Calculated properties

DFT-LDA gives polar orthorhombic (Pca21) HfO2 with Ca on 6.25% of the cation sites and compensating vacancies on 3.12% of the O sites ((001) film at -2% biaxial strain, one quasi-random Hf30Ca2O62 cell, uniform polarization reversal through the tetragonal structure) (remark: the same calculation in r2SCAN+rVV10 missed its lab check; real films switch at far lower fields) a theoretical intrinsic coercivity from the steepest slope of the polarization-reversal path, forward of 10.2 MV/cm and an intrinsic E$_{c}$ from the steepest slope of the path (backward) of 2.7 MV/cm.